titanium (Ti) (space group No. 194), free-standing wire, 1.02 nm across and running along [10-10],, longitudinal transport at 300 K, 24 atoms per period / PBEsol on rescaled r2SCAN geometries (remark: not checked against measurements) / conductance in the ballistic limit: 4.99 G₀ / G_ballistic/A: 0.485 ×10¹⁵ S/m² / ballistic conductance per area normalized to the bulk value: 0.769 / σ/σ_bulk (same constant τ): 0.335 / proportion of the ballistic conductance G_bal in the spin channel with the higher transmission: 50 %
Ni2Al3 (space group No. 164), free-standing wire, 0.74 nm across and running along [10-10],, 22-atom Al14Ni8 repeat unit, axial transport at 300 K / RPBE on rescaled r2SCAN geometries (remark: not checked against measurements; partly reconstructed from the ideal cut; a lower structure may have been missed; gapped, so only thermal carriers conduct and the value is very unsure) / conductance in the ballistic limit: 0.734 G₀ / G_ballistic/A: 0.128 ×10¹⁵ S/m² / ballistic conductance per area normalized to the bulk value: 0.220 / σ/σ_bulk (same constant τ): 0.0668
OsAl (space group No. 221), free-standing wire, 1.21 nm across and running along [110],, 36-atom Al18Os18 repeat unit, axial transport at 300 K / r²SCAN (remark: not checked against measurements; magnetic here, unlike the bulk, perhaps spuriously; functionals differ widely on its moments) / G_ball (ΔEF = -0.2 eV): 7.12 G₀ / G_ball (ΔEF = -0.1 eV): 5.43 G₀ / G_ball (ΔEF = +0.1 eV): 4.84 G₀ / G_ball (ΔEF = +0.2 eV): 5.47 G₀
zirconium disilicide (ZrSi2) (space group No. 63), free-standing wire, 0.93 nm across and running along [001],, 15-atom Zr5Si10 repeat unit, axial transport at 300 K / RPBE on rescaled r2SCAN geometries (remark: not checked against measurements; partly reconstructed from the ideal cut; very sensitive to the Fermi level) / G_ball (ΔEF = -0.2 eV): 3.33 G₀ / G_ball (ΔEF = -0.1 eV): 3.59 G₀ / G_ball (ΔEF = +0.1 eV): 3.88 G₀ / G_ball (ΔEF = +0.2 eV): 5.32 G₀
Pt2Al3 (space group No. 164), free-standing wire, 1.18 nm across and running along [2-1-10],, 29-atom Al17Pt12 repeat unit, axial transport at 300 K / PBEsol + non-self-consistent spin-orbit coupling on rescaled r2SCAN geometries (remark: not checked against measurements; partly reconstructed from the ideal cut) / G_ball (ΔEF = -0.2 eV): 6.81 G₀ / G_ball (ΔEF = -0.1 eV): 5.52 G₀ / G_ball (ΔEF = +0.1 eV): 5.53 G₀ / G_ball (ΔEF = +0.2 eV): 5.18 G₀
ditantalum silicide (Ta2Si) (space group No. 140), free-standing wire, 0.49 nm across and running along [001],, 6-atom Ta4Si2 repeat unit, axial transport at 300 K / r²SCAN (remark: not checked against measurements; magnetic here, unlike the bulk, perhaps spuriously; another spin state competes; gapped, so only thermal carriers conduct and the value is very unsure) / conductance in the ballistic limit: 0.242 G₀ / G_ballistic/A: 0.0984 ×10¹⁵ S/m² / ballistic conductance per area normalized to the bulk value: 0.190 / σ/σ_bulk (same constant τ): 0.0871
zirconium trialuminide (Al3Zr) (space group No. 139), free-standing wire, 0.94 nm across and running along [100],, D0₂₃-type, 16 atoms per period along the axis, Al12Zr4, T = 300 K, I ∥ wire axis / PBEsol + non-self-consistent spin-orbit coupling on rescaled r2SCAN geometries (remark: not checked against measurements; its moments gain little, and may vanish with more k-points; run without spin, though it may be magnetic) / conductance in the ballistic limit: 6.00 G₀ / G_ballistic/A: 0.679 ×10¹⁵ S/m² / ballistic conductance per area normalized to the bulk value: 1.54 / σ/σ_bulk (same constant τ): 0.618
dinickel silicide (Ni2Si) (space group No. 62), free-standing wire, 0.64 nm across and running along [100],, 15-atom Ni10Si5 repeat unit, axial transport at 300 K / RPBE on rescaled r2SCAN geometries (remark: not checked against measurements; partly reconstructed from the ideal cut; functionals differ widely on its moments) / conductance in the ballistic limit: 2.11 G₀ / G_ballistic/A: 0.486 ×10¹⁵ S/m² / ballistic conductance per area normalized to the bulk value: 0.738 / σ/σ_bulk (same constant τ): 0.390 / percentage of ballistic conductance carried by majority-spin electrons: 61 %